Within rev-vdW-DF2, CCHCHCC(C)O_ads on iridium (111) is found to have a shortest C–Ir bond length between adsorbate and surface of 2.00 angstrom, a longest C–C bond in the adsorbed species of 1.51 angstrom, a C-H bond length of the adsorbed species of 1.09 angstrom and a C-O bond length of the adsorbed species of 1.22 angstrom.